{"compound": "B2 CuPd", "space_group": "Pm-3m", "method": "r²SCAN", "mean Fermi velocity [10⁵ m/s]": 4.197, "shear modulus (Hill average) [GPa]": 48.56, "Young's modulus (Hill average) [GPa]": 133.2, "elastic constant C11 [GPa]": 198.9, "elastic constant C12 [GPa]": 160.7, "elastic constant C44 [GPa]": 88.90}